Calculated properties

[the Bethe-Salpeter equation (on r2SCAN's bands)] Na6Ba2CdO6 (P-31m): binding energy of the lowest singlet exciton by the Bethe-Salpeter equation = 0.403 eV, height of the first bright exciton above the lowest singlet = 207 meV, separation of the lowest singlet from the first that isn't dark = 207 meV, height of the lowest singlet exciton above the lowest triplet = 52.1 meV
[HSE06] trigonal ZnZrS2Cl2 (P-3m1): calculated band gap = 1.86 eV
[r2SCAN] LiNbIrIn (F-43m): static dielectric constant = 38.1
[r2SCAN] Heusler LiPd2Si: mean absorption of a small sphere in water from 700 to 1350 nm = 2.1 μm² per μm³, mean absorption of a small sphere in water from 400 to 700 nm = 39.9 μm² per μm³
[r2SCAN] tetragonal Cs3GaF6 (I4/m): electronic permittivity = 2.24, lowest optical vibration at Γ = 32 cm⁻¹, highest vibration at Γ, with the longitudinal shift = 524 cm⁻¹
[PBE] hexagonal SrZn3 (P63/mmc): volume = 23.4 Å³/atom
[r2SCAN] hexagonal ScWC2 (P63/m): formation energy = -0.47 eV/atom
[r2SCAN] Ga3AsS3 (Pc): density-of-states mass of the electrons = 0.18 mₑ, electron mass in the lightest direction = 0.15 mₑ, electron mass in the heaviest direction = 0.27 mₑ, electrons' distance to the next band at their edge = 0.24 eV, density-of-states mass of the holes = 2.06 mₑ, hole mass in the lightest direction = 0.57 mₑ
[r2SCAN+rVV10] orthorhombic HgCd2 (Fmm2): formation energy = 0.01 eV/atom
[r2SCAN, for one domain at 0 K] orthorhombic LiBe2BS4 (Pmn21): size of the longitudinal piezoelectric coefficient d along c = 0.3 pC/N
[r2SCAN] ThGeS (I4/mmm): magnetic moment = 0.00 μB/atom
[r2SCAN, harmonic] hexagonal TiCuSn (P63mc), element: Sn: root-mean-square displacement of Sn along one axis at 298 K by r2SCAN = 0.08 Å